Calculated properties

- FeCoAl$_2$ (Pmma): r2SCAN largest spin moment within a sphere 1.92 μB